Calculated properties

Task: estimate the binary-encounter-Bethe (BEB) theory on G0W0 levels//ωB97X-D3(BJ) result for gaseous TiMeCl3 (name: trichloro(methyl)titanium) (remark: not checked against measurements).
Answer: electron-impact ionization rate coefficient (Maxwellian electrons, kT = 2 eV) 2.7e-16 m³/s, electron-impact ionization rate coefficient (Maxwellian electrons, kT = 3 eV) 2.8e-15 m³/s, electron-impact ionization rate coefficient (Maxwellian electrons, kT = 5 eV) 2.1e-14 m³/s and electron-impact ionization rate coefficient (Maxwellian electrons, kT = 10 eV) 1.2e-13 m³/s

Task: estimate the binary-encounter-Bethe (BEB) theory on Hartree-Fock orbitals with an ωB97M-V threshold result for gaseous PH2(hmds) (name: (bis(trimethylsilyl)amino)phosphine) (remark: not checked against measurements).
Answer: electron-impact ionization rate coefficient (Maxwellian electrons, kT = 2 eV) 6.8e-16 m³/s, electron-impact ionization rate coefficient (Maxwellian electrons, kT = 3 eV) 5.5e-15 m³/s, electron-impact ionization rate coefficient (Maxwellian electrons, kT = 5 eV) 3.7e-14 m³/s and electron-impact ionization rate coefficient (Maxwellian electrons, kT = 10 eV) 2e-13 m³/s

Task: estimate the binary-encounter-Bethe (BEB) theory on G0W0 levels//ωB97X-D3(BJ) result for gaseous MgH(OiPr) (name: hydrido(isopropoxo)magnesium) (remark: not checked against measurements).
Answer: electron-impact ionization rate coefficient (Maxwellian electrons, kT = 2 eV) 4e-16 m³/s, electron-impact ionization rate coefficient (Maxwellian electrons, kT = 3 eV) 3.3e-15 m³/s, electron-impact ionization rate coefficient (Maxwellian electrons, kT = 5 eV) 2.1e-14 m³/s and electron-impact ionization rate coefficient (Maxwellian electrons, kT = 10 eV) 1e-13 m³/s

Q: What does binary-encounter-Bethe (BEB) theory on G0W0 levels//ωB97X-D3(BJ) give for gaseous BBr3(PMe3) (name: tribromo(trimethylphosphine)boron) (remark: not checked against measurements)?
A: The electron-impact ionization rate coefficient (Maxwellian electrons, kT = 2 eV) is 1.1e-15 m³/s, the electron-impact ionization rate coefficient (Maxwellian electrons, kT = 3 eV) is 8.3e-15 m³/s, the electron-impact ionization rate coefficient (Maxwellian electrons, kT = 5 eV) is 4.9e-14 m³/s and the electron-impact ionization rate coefficient (Maxwellian electrons, kT = 10 eV) is 2.3e-13 m³/s.

Task: estimate the binary-encounter-Bethe (BEB) theory on G0W0 levels//ωB97X-D3(BJ) result for gaseous Se(OH)(OtBu) (name: (tert-butoxo)(hydroxo)selenium) (remark: not checked against measurements).
Answer: electron-impact ionization rate coefficient (Maxwellian electrons, kT = 2 eV) 5.2e-16 m³/s, electron-impact ionization rate coefficient (Maxwellian electrons, kT = 3 eV) 3.9e-15 m³/s, electron-impact ionization rate coefficient (Maxwellian electrons, kT = 5 eV) 2.5e-14 m³/s and electron-impact ionization rate coefficient (Maxwellian electrons, kT = 10 eV) 1.3e-13 m³/s

Q: What does binary-encounter-Bethe (BEB) theory on G0W0 levels//ωB97X-D3(BJ) give for gaseous InMe(OMe) (name: methoxo(methyl)indium) (remark: not checked against measurements)?
A: The electron-impact ionization rate coefficient (Maxwellian electrons, kT = 2 eV) is 5.8e-16 m³/s, the electron-impact ionization rate coefficient (Maxwellian electrons, kT = 3 eV) is 3.7e-15 m³/s, the electron-impact ionization rate coefficient (Maxwellian electrons, kT = 5 eV) is 2e-14 m³/s and the electron-impact ionization rate coefficient (Maxwellian electrons, kT = 10 eV) is 9.4e-14 m³/s.

Task: estimate the binary-encounter-Bethe (BEB) theory on G0W0 levels//ωB97X-D3(BJ) result for gaseous GeCl2(NMe3) (name: dichloro(trimethylamine)germanium) (remark: not checked against measurements).
Answer: electron-impact ionization rate coefficient (Maxwellian electrons, kT = 2 eV) 6.8e-16 m³/s, electron-impact ionization rate coefficient (Maxwellian electrons, kT = 3 eV) 5.3e-15 m³/s, electron-impact ionization rate coefficient (Maxwellian electrons, kT = 5 eV) 3.3e-14 m³/s and electron-impact ionization rate coefficient (Maxwellian electrons, kT = 10 eV) 1.6e-13 m³/s

Task: estimate the binary-encounter-Bethe (BEB) theory on G0W0 levels//ωB97X-D3(BJ) result for gaseous AsO2(OH) (name: hydroxodioxoarsenic) (remark: not checked against measurements).
Answer: electron-impact ionization rate coefficient (Maxwellian electrons, kT = 2 eV) 6.8e-17 m³/s, electron-impact ionization rate coefficient (Maxwellian electrons, kT = 3 eV) 8.1e-16 m³/s, electron-impact ionization rate coefficient (Maxwellian electrons, kT = 5 eV) 6.9e-15 m³/s and electron-impact ionization rate coefficient (Maxwellian electrons, kT = 10 eV) 4.4e-14 m³/s

Q: What does binary-encounter-Bethe (BEB) theory on Hartree-Fock orbitals with an ωB97M-V threshold give for gaseous Cr(CO)5(CNMe) (name: pentacarbonyl(methyl isocyanide)chromium) (remark: not checked against measurements; its ionization threshold is unsure)?
A: The electron-impact ionization rate coefficient (Maxwellian electrons, kT = 2 eV) is 8e-16 m³/s, the electron-impact ionization rate coefficient (Maxwellian electrons, kT = 3 eV) is 4.4e-15 m³/s, the electron-impact ionization rate coefficient (Maxwellian electrons, kT = 5 eV) is 2.4e-14 m³/s and the electron-impact ionization rate coefficient (Maxwellian electrons, kT = 10 eV) is 1.3e-13 m³/s.

Q: What does binary-encounter-Bethe (BEB) theory on G0W0 levels//ωB97X-D3(BJ) give for gaseous Ga(OAc)2 (name: bis(acetato)gallium) (remark: not checked against measurements)?
A: The electron-impact ionization rate coefficient (Maxwellian electrons, kT = 2 eV) is 3.5e-16 m³/s, the electron-impact ionization rate coefficient (Maxwellian electrons, kT = 3 eV) is 2.8e-15 m³/s, the electron-impact ionization rate coefficient (Maxwellian electrons, kT = 5 eV) is 1.9e-14 m³/s and the electron-impact ionization rate coefficient (Maxwellian electrons, kT = 10 eV) is 1.1e-13 m³/s.

Task: estimate the binary-encounter-Bethe (BEB) theory on Hartree-Fock orbitals with an ωB97M-V threshold result for gaseous Cu(acac)(thf) (name: (acetylacetonato)(tetrahydrofuran)copper) (remark: not checked against measurements; its ionization threshold is unsure).
Answer: electron-impact ionization rate coefficient (Maxwellian electrons, kT = 2 eV) 8.2e-16 m³/s, electron-impact ionization rate coefficient (Maxwellian electrons, kT = 3 eV) 5.2e-15 m³/s, electron-impact ionization rate coefficient (Maxwellian electrons, kT = 5 eV) 3.1e-14 m³/s and electron-impact ionization rate coefficient (Maxwellian electrons, kT = 10 eV) 1.7e-13 m³/s